Computed values

Cd2Ca2AsPCl2 (Pmm2)
functional: GGA-PBE
mixing enthalpy with respect to P6̄m2 CdCaAsCl and P6̄m2 CdCaPCl: -0.023 meV per atom